DFT results

Calculations on Cd$_{2}$Mg$_{2}$S$_{3}$Se [No. 160] with PET-OMAD-S (machine-learned potential) (remark: without LO-TO splitting) yield a highest Γ-point phonon frequency of 359 1/cm.

Calculations on Bi$_{2}$AgPd$_{9}$ [No. 123] with DFT (PBEsol) (remark: without LO-TO splitting) yield a highest Γ-point phonon frequency of 197 1/cm.

Calculations on NiCoCeAs$_{2}$ [No. 129] with MACE-MPA-0 (machine-learned potential) (remark: without LO-TO splitting) yield a highest Γ-point phonon frequency of 253 1/cm.

Calculations on CsTlRuH6 [F-43m] with SevenNet-l3i5 (machine-learned potential) (remark: without LO-TO splitting) yield a highest Γ-point phonon frequency of 1822 1/cm.

With DFT (PBEsol), we obtain for AuNi$_{3}$Nb$_{8}$ [No. 12] (remark: without LO-TO splitting) a highest Γ-point phonon frequency of 260 1/cm.

With DFT (PBEsol), we obtain for GaLi$_{3}$N$_{2}$ [No. 206] (biaxially strained by -3% in the (110) plane) (remark: without LO-TO splitting) a highest Γ-point phonon frequency of 787 1/cm.

Calculations on SnNiYLi [No. 216] with PET-OMat-S (machine-learned potential) (remark: without LO-TO splitting) yield a highest Γ-point phonon frequency of 360 1/cm.

With PET-OMat-S (machine-learned potential), we obtain for Ta3Ir3Ge2Si [P-62m] (remark: without LO-TO splitting) a highest Γ-point phonon frequency of 386 1/cm.

With rVV10, we obtain for C$_{18}$Br$_{6}$ [No. 43] (under an applied pressure of 1.5 GPa) (remark: without LO-TO splitting) a highest Γ-point phonon frequency of 2155 1/cm.

With MACE-MPA-0 (machine-learned potential), we obtain for SiAs$_{2}$O$_{7}$ [No. 176] (remark: without LO-TO splitting) a highest Γ-point phonon frequency of 987 1/cm.

With r²SCAN+rVV10, we obtain for CdGeCl$_{4}$ [No. 12] (remark: without LO-TO splitting) a highest Γ-point phonon frequency of 226 1/cm.

Calculations on Ag$_{5}$CrP [No. 123] with MACE-MPA-0 (machine-learned potential) (remark: not the ground state; without LO-TO splitting) yield a highest Γ-point phonon frequency of 199 1/cm.